According to HSE06, triclinic Ca₅Tl₄Cs₆Br₂₀ in P1 has a theoretical direct band gap of 5.14 eV.

At the r²SCAN, for the best-conducting or the mean polarisation level, orthorhombic SbI₂F₆ in Fmmm shows a photon energy at which the interband ε_2 reaches 1 for the best-conducting or the mean polarization of 6.88 eV and a lowest plasmon excitation energy (polarization-averaged or polarized along the best-conducting direction) of 4.30 eV.